| Compound | Case | Functional | Remark | Distance from the Co atom to its nearest neighbour, O (charge -4) [Å] | Displacement of the Co atom from the lattice site (charge -4) [Å] |
|---|---|---|---|---|---|
| t-hafnium oxide | Co_Hf defect | DFT-r2SCAN | this charge state isn't settled | 2.01 | 1.33 |